First-principles data

Al2Ni (No. 71), -2.4% biaxial strain in the (001) plane; DFT-PBE; minimum optical phonon frequency ω_min at the Γ point (imaginary modes negative) 199.1 1/cm
Pb2SSe (Amm2); DFT (LDA); hole effective mass mh* harmonically averaged over directions 0.218 mₑ
VCoS2Br2, atomically thin sheet; revPBE; largest on-site spin moment 1.942 Bohr magnetons
HfZrTi2O8 (Pmm2), +2.4% uniaxial strain along [001]; DFT-PBEsol; volume 12.8 Å^3/atom